{"compound": "Cu2ZnSiSSe3", "space_group": "Cm", "method": "r²SCAN", "mean atomic volume [Å³ per atom]": 20.3}
{"compound": "Cd5ZnS2Te4", "space_group": "P3m1", "method": "HSE", "mean atomic volume [Å³ per atom]": 30.8}